DFT results

PBEsol on r2SCAN+rVV10 geometries gives Y in place of Hf paired with a vacancy of O at the 180° domain wall on (110) in polar orthorhombic (Pca21) HfO2 (with the tetragonal pattern reversed and the polar layers in register, charge +1, defect at (0, 0, 0) and (0.25, -0.25, 0.25) of the non-polar parent's cell, 3-fold O site, one defect per 73 Å² of wall, wall moving with oxygen crossing the cation plane) (remark: not checked against measurements; depends on the cell's width) a total barrier to moving the same area of domain wall with no defect present of 0.276 eV.